First-principles data

non-crystalline In-Ga oxide of metal composition In:Ga = 2:1, O atom (bonded to 4 In; 2.64 Å from the defect) at interstitial H (charge -1; as H on metal; nearest metals In at 1.9 Å, In at 1.9 Å, In at 2.8 Å, In at 3.0 Å and In at 3.3 Å) / DFT-r2SCAN (remark: such values missed their lab check; a learned potential made the glass; usually not the lowest form at this charge; includes a lasting rearrangement of the glass) / C_Q (e²qQ/h) of ¹⁷O 2.46 MHz / EFG asymmetry parameter η 0.49